Computed values

formula & functional & remark & static dielectric constant \\
\hline
amorphous Al49B39Si12 oxynitride with 35% N & DFT-r2SCAN & a learned potential made the glass & 7.682 \\
amorphous Ta87Si13 oxide & DFT-r2SCAN & a learned potential made the glass & 16.460 \\
glassy Si-B-O-N (cation ratio Si:B = 57:43, N/(N+O) = 0.16) & DFT-r2SCAN & a learned potential made the glass & 4.142 \\
amorphous Si72Y28 oxynitride with 10% N & DFT-r2SCAN & a learned potential made the glass & 8.353 \\